Task: estimate the HSE06 result for a $\mathrm{Tc_{Ti}}$ center in tetragonal SrTiO$_{3}$ (I4/mcm) (charge -1, spin 1, about C2h symmetry, nucleus: Ti with 6 O at 1.87 to 2.00 Å, 3.88 Å from the atom with the most spin, mean of 2 alike) (remark: not checked against measurements; some of the distortion may be the host's own).
Answer: quadrupole coupling eQVzz/h of ⁴⁷Ti -13.9 MHz and field-gradient asymmetry η 0.32

Q: What does r²SCAN ΔSCF on r²SCAN+rVV10 geometries give for a surface O atom (bonded to 3 Al, and to Si of the adsorbate; 0.2 Å below the adsorbate-free surface's top heavy atom) beside the adsorbed product of the step SiCl3* → SiCl2* + Cl* (earlier: Si2Cl6 dissociates at its bond to SiCl3; SiCl3 = trichlorosilyl) on clean α-Al$_{2}$O$_{3}$(0001) surface (adsorbate coverage of 0.73 per nm²) (remark: its lab check passed, but had no case like this; the product may have lower forms)?
A: The core-level O 1s binding energy (from the vacuum level of the adsorbate-free surface, calibrated to one measured line) is 537.57 eV, the core-level O 1s binding-energy shift (relative to the substrate's own line) is 2.23 eV, the initial-state part of the O 1s shift (relative to the substrate's own line) is 2.14 eV and the final-state (screening) part of the O 1s shift (relative to the substrate's own line) is 0.09 eV.

Q: What does rev-vdW-DF2 give for the band of the C-C stretch of CH3 bonded to C (mixed with the Si-N stretch of NH bonded to Hf and Si; N-C stretch of CH2 bonded to C and N; the lower in wavenumber of 2 such; one mode per cell) at the reacting site before the step N-Hf(NH2)(NEtMe)2* + NH3 → N-Hf(NH2)2(NEtMe)* + HNEtMe (earlier: Hf(NEtMe)4 binds at N-H and loses NEtMe as HNEtMe, then NH3 replaces the grafted group's NEtMe with NH2, releasing HNEtMe) on β-Si3N4(0001) with 6.0 NH2 and 6.0 NH per nm² (1.5 nm² cell) (remark: not checked against measurements)?
A: The infrared intensity (per cell, field normal to the surface) is 82 km/mol.

Task: estimate the r²SCAN with half a core hole result for an O atom (neighbours Ga at 1.86 Å (which has 4 O), Zn at 1.92 Å (3 O), In at 2.21 Å (5 O)) in low-density a-InGaZnO$_{4}$ (ρ = 4.75 g/cm³) (melt-quench model no. 8, without defects, 1 eV smearing, energy calibration from the experimental ZnO peak position) (remark: such values missed their lab check; a learned potential made the glass).
Answer: onset of the O K-edge absorption (where the cross-section reaches 0.25 Mb) 531.96 eV, centroid of the O K-edge absorption (over 528 to 548 eV) 538.71 eV, peak energy of the O K-edge absorption (1st of 5 peaks) 534.4 eV, peak energy of the O K-edge absorption (2nd of 5 peaks) 536.8 eV, peak energy of the O K-edge absorption (3rd of 5 peaks) 538.9 eV and peak energy of the O K-edge absorption (4th of 5 peaks) 542.6 eV

Task: estimate the rev-vdW-DF2 result for the reaction Al(N(CH3)2)2(hfac)* → Al(N(CH3)2)(hfac)* + N(CH3)2* on Al/Cu-terminated η2-CuAl(001) (axes b < c < a) (hfac: hexafluoroacetylacetonate).
Answer: Al-N distance in the transition state (breaking bond) 2.62 Å, magnitude of the transition state's imaginary frequency (rigid slab) 92 cm-1, net Bader charge on the adsorbate in the transition state -1.91 e and zero-point correction to the forward barrier -0.01 eV

Task: estimate the rev-vdW-DF2 result for a bilayer of GaSe-type GaInS2 (S-Ga-In-S from the bottom) in AbbA BccB stacking (stacking listed bottom to top, anions in uppercase) (remark: not checked against measurements).
Answer: interlayer spacing between the facing atomic planes 3.012 Å, electrostatic potential step (vacuum above minus below) -646.4 mV, interlayer shear mode of rigid layers 15.9 cm-1 and interlayer breathing mode of rigid layers 28.2 cm-1

Task: estimate the r²SCAN ΔSCF on r²SCAN+rVV10 geometries result for a surface Co atom (bonded to 9 Co, and to O of the adsorbate; 0.1 Å above the adsorbate-free surface's top heavy atom) beside intact adsorbed tricarbonyl(1,3-cyclohexadiene)ruthenium on bare Co(0001) (coverage 1.19 per nm²) (remark: its lab check passed, but had no case like this; its calibration, in a metal, may not carry over; about the mean of a spin-split line).
Answer: core-level Co 2p3/2 binding energy (from the Fermi level, calibrated to one measured line) 778.24 eV

Task: estimate the G0W0@ωB97X-D3(BJ)//ωB97X-D3(BJ) result for gaseous GaBr3(thf) (name: tribromo(tetrahydrofuran)gallium) (remark: not checked against measurements).
Answer: binding energy of occupied level 20 (counted from the highest, with levels of like energy grouped) 23.8 eV, binding energy of occupied level 21 (counted from the highest, with levels of like energy grouped) 25.1 eV, binding energy of occupied level 22 (counted from the highest, with levels of like energy grouped) 26.2 eV, binding energy of occupied level 23 (counted from the highest, with levels of like energy grouped) 27.0 eV, binding energy of occupied level 24 (counted from the highest, with levels of like energy grouped) 27.0 eV and binding energy of occupied level 25 (counted from the highest, with levels of like energy grouped) 27.2 eV

Q: What does r²SCAN with half a core hole give for an O atom (of a hydroxyl; neighbours Zn at 2.00 Å (which has 4 O), Zn at 2.11 Å (4 O), Zn at 2.14 Å (4 O); H at 0.972 Å; 0.97 Å from the defect) at interstitial H (charge +1; as a hydroxyl; nearest metals Zn at 2.4 Å, Zn at 2.5 Å, Zn at 2.5 Å, Zn at 2.6 Å and Zn at 2.6 Å) in Ga-Zn-O in the amorphous phase (Ga:Zn at. ratio 1:5) (remark: such values missed their lab check; a learned potential made the glass)?
A: The shift of the onset of the O K-edge absorption (relative to the same atom without the defect) is 1.98 eV and the shift of the centroid of the O K-edge absorption (relative to the same atom without the defect) is 1.27 eV.

Q: What does r²SCAN+rVV10 give for the reaction HfH3* + F* → Hf vacancy + HfH3F(g) at a top Hf atom (originally bonded to 6 F; already out on the surface, 6.3 Å from its lattice site) on F-covered monoclinic HfO$_{2}$($\bar{1}$11), 18.3 F atoms/nm² (1.31 nm² supercell with the surface rebuilt) (remark: not checked against measurements; includes a rearrangement of the surface; the surface has many rebuilt forms, and lower ones may exist; the surface is metastable, as it has a lower form)?
A: The desorption energy of the etch product is 3.55 eV.

Q: What does r2SCAN give for the $\mathrm{Te_{As}}$–$\mathrm{H_{i}}$ complex in zinc-blende GaAs (F$\bar{4}$3m) (charge 0, C3v symmetry, local vibrational mode: the highest of 2, mainly a stretch of Ga-H)?
A: The isotope shift of the harmonic wavenumber (D in place of the defect's H) is -492.7 cm-1 and the harmonic H/D wavenumber ratio (D in place of the defect's H) is 1.407.

Q: What does HSE06 on r²SCAN geometries give for an O atom (bonded to 3 Ga; 2.41 Å from the defect) at interstitial H (charge -1; as H on metal; nearest metals Ga at 1.6 Å, Ga at 2.0 Å, Ga at 2.7 Å, Ga at 2.9 Å and Ga at 2.9 Å) in amorphous form of Ga$_{2}$O$_{3}$ (remark: such values missed their lab check; a learned potential made the glass; usually not the lowest form at this charge)?
A: The quadrupole coupling C_Q of ¹⁷O is 5.72 MHz.

Q: What does r2SCAN give for a freestanding 1.08 nm thick membrane with (001) surface orientation, made of Al-Zr compound Al$_{3}$Zr (I4/mmm) (D0₂₃-type film of 7 atomic planes, Al termination on both sides, surface cut 2.14 Å above the first Al/Zr plane beneath, T = 300 K, I ∥ [010]) (remark: not checked against measurements)?
A: The ballistic conductance per width (Fermi level shifted by -0.2 eV) is 8.20 G₀/nm, the ballistic conductance per width (Fermi level shifted by -0.1 eV) is 8.36 G₀/nm, the ballistic conductance per width (Fermi level shifted by +0.1 eV) is 7.13 G₀/nm and the ballistic conductance per width (Fermi level shifted by +0.2 eV) is 7.13 G₀/nm.

Task: estimate the ωB97M-V/SMD//B3LYP-D4 with 12 explicit outer waters plus a DLPNO-CCSD(T) correction found without them result for the aqueous equilibrium [Ge(C2H4NO2)2(OH)2] + H2O ⇌ [Ge(C2H4NO2)2(OH)3]⁻ + H⁺ (ligand, in any protonation state: glycinate) (remark: the same calculation in ωB97M-V/SMD missed its lab check; the method's mean absolute error on like measurements is 1.9 log units).
Answer: pKa at 25 °C 11.6

Q: What does transition-state theory on RPBE//r²SCAN+rVV10 give for the reaction N2H4 → NHNH2* + H* (dissociative adsorption) on bare monoclinic HfO2(-111) (1.31 nm² cell) (remark: r2SCAN+rVV10 missed its lab check on barriers; a higher saddle may lie on the way)?
A: The log10 of the rate constant of crossing the barrier in s⁻¹ (from the adsorbed state, 100 °C) is 3.7, the log10 of the rate constant of crossing the barrier in s⁻¹ (from the adsorbed state, 200 °C) is 5.7, the log10 of the rate constant of crossing the barrier in s⁻¹ (from the adsorbed state, 300 °C) is 7.0 and the log10 of the rate constant of crossing the barrier in s⁻¹ (from the adsorbed state, 400 °C) is 7.9.

Q: What does rev-vdW-DF2 give for HCl* on Al$_{3}$Ta(110) (Al-terminated) with 9.3 C per nm² pre-adsorbed (surface cell area 1.4 nm²) (remark: this method missed its lab check on clean surfaces; the surface itself rearranges; an adsorbed state may be short-lived; the layer has a lower arrangement that the search missed; the search may have missed a lower arrangement of the layer; may include a further rebuilding of the surface)?
A: The adsorption energy (negative if bound) is -0.42 eV and the change in adsorption energy from the clean surface (positive if weaker) is -0.14 eV.

Task: estimate the HSE06 on r²SCAN geometries result for an O atom (neighbours In at 2.13 Å (which has 5 O), In at 2.20 Å (4 O), In at 2.23 Å (6 O), In at 2.36 Å (6 O); 3.44 Å from the defect) at an O vacancy holding one H (charge 0; as H on metal; the missing O was bonded to 4 In; nearest metals In at 1.9 Å, In at 2.0 Å, In at 2.5 Å, In at 2.9 Å and In at 4.1 Å) in amorphous In-Ga-Zn oxide (In:Ga:Zn = 10:1:1) (remark: a learned potential made the glass; it may ionize in a larger cell; this form is never the stable one in HSE06).
Answer: net s spin on the atom (in its PAW sphere) 0.006 electrons and net p spin on the atom (in its PAW sphere) 0.043 electrons

Task: estimate the LAK on r²SCAN geometries result for an O atom (bonded to 3 Ga; 3.81 Å from the defect) at interstitial H (charge -1; as H on metal; nearest metals Zn at 1.7 Å, Ga at 1.7 Å, Ga at 3.2 Å, Ga at 3.3 Å and Ga at 3.4 Å) in Ga-Zn-O in the amorphous phase (Ga:Zn at. ratio 2:1) (remark: such values missed their lab check; a learned potential made the glass; usually not the lowest form at this charge; includes a lasting rearrangement of the glass).
Answer: quadrupole coupling C_Q of ¹⁷O 6.39 MHz

Q: What does r2SCAN give for an O atom (bonded to 2 Ga and 1 Zn; to 2 Ga and 2 Zn without the defect; 2.67 Å from the defect) at interstitial H (charge +1; as a hydroxyl; nearest metals Zn at 2.3 Å, Zn at 2.4 Å, Ga at 2.5 Å, Zn at 2.5 Å and Zn at 2.5 Å) in Ga-Zn-O in the amorphous phase (Ga:Zn at. ratio 1:2) (remark: not checked against measurements; a learned potential made the glass; without the cell's charged background, about 0.2 eV higher per unit of positive charge; with the core hole its sign may differ)?
A: The initial-state O 1s binding-energy shift (relative to its element's mean in the defect-free film) is 0.40 eV and the initial-state O 1s binding-energy shift (relative to the same atom without the defect) is -0.02 eV.

Task: estimate the transition-state theory on PBEsol with r²SCAN+rVV10's prefactor result for a single Co adatom at an A step (with a square microfacet) of Au(111) (remark: the same calculation in r2SCAN+rVV10 missed its lab check on barriers; only a scale, as the barrier is under 3 kT).
Answer: rate per path of hopping on the terrace (250 °C) 1.5e+11 s⁻¹ and rate per path of hopping on the terrace (400 °C) 2.5e+11 s⁻¹

Task: estimate the rev-vdW-DF2 result for the reaction Ir(CF3C(O)CC(CF3)O)(CO)2* → Ir(CO)2* + CF3C(O)CC(CF3)O* on Ir(100) (remark: this method missed its lab check).
Answer: activation barrier from the adsorbed reactant 0.20 eV

Task: estimate the RPBE//rev-vdW-DF2 result for the loss of one H atom from adsorbed CH$_{3}$CNCH$_{3}$ to the Co/Si-terminated CoSi$_{2}$(110) surface, leaving CH$_{3}$CNCH$_{2}$* and H*.
Answer: activation barrier from the adsorbed reactant 1.31 eV

Task: estimate the r2SCAN result for an In atom (bonded to 7 O at 2.03 to 2.59 Å) in amorphous In-Ga-Zn-O (In:Ga:Zn = 3:2:1) (pristine structure from quench run 4) (remark: such values missed their lab check, which had only other elements; a learned potential made the glass).
Answer: quadrupole coupling C_Q of ¹¹⁵In -281 MHz and field-gradient asymmetry η 0.81

Task: estimate the r²SCAN+rVV10 result for polar orthorhombic (Pca21) Hf0.5Zr0.5O2 with Ba on 6.25% of the cation sites and compensating vacancies on 3.12% of the O sites (clamped to the polar phase's (001) plane at -2% biaxial strain, in its own lowest orientation, one quasi-random Hf15Zr15Ba2O62 cell) (remark: not checked against measurements).
Answer: shortest edge of the pseudocubic cell 4.934 Å, middle edge of the pseudocubic cell 5.191 Å and longest edge of the pseudocubic cell 5.316 Å